DFT results

- aqueous cleavage of the Ge-Si bond of Ge(OH)2-Si on an edge of a ten-atom cage cut from silicon and capped with H, as on a (100) face, with Si elsewhere (a cluster model of SiGe) by water, direct pathway with no adduct intermediate, in pure water, 3 extra water molecules treated explicitly: B3LYP-D4/C-PCM (remark: this method missed its lab check; rough, as its top isn't a saddle; ωB97M-V's barriers for Ge and SiGe are far above those from measured etch rates) increase in Gibbs energy at 25 °C across the pair of points setting the barrier in ωB97M-V 142.1 kJ mol⁻¹